{"compound": "TaVNb2Se10", "space_group": "Pm", "method": "r2SCAN meta-GGA", "remark": "doubtful: it includes the strain energy of another functional's geometry", "energy of mixing from TaNbSe5 and VNbSe5 in the P2/m structure [meV/atom]": 0.033}